Computed values

| crystal | system | method | remark | ¹⁷O QCC (C_Q) [MHz] | η (EFG) |
|---|---|---|---|---|---|
| a-InGaZnO4 | O atom (bonded to 2 Ga and 1 Zn; 2.77 Å from the defect) at interstitial H (charge -1; as H on metal; nearest metals Ga at 1.6 Å, Ga at 2.1 Å, Zn at 3.3 Å, In at 3.3 Å and Ga at 3.3 Å) | r²SCAN | such values missed their lab check; a learned potential made the glass; usually not the lowest form at this charge | 3.24 | 0.67 |